Simulation summary

r²SCAN predicts that InGaSbAs (space group Cm) (at 1.5 GPa) has an a-axis lattice constant of 14.26 angstrom, a unit cell dimension b of 4.290 angstrom, a unit-cell parameter c of 7.436 angstrom, a mass per unit volume of 5.654 g/cm^3, an average distance from each atom to its closest neighbor of 2.552 angstrom and a shortest Ga–neighbor distance in the first coordination shell of 2.452 angstrom.